We ran DFT (r2SCAN) on MoV2Ta (P4/mmm) and found that its V/N is 15 A^3/atom.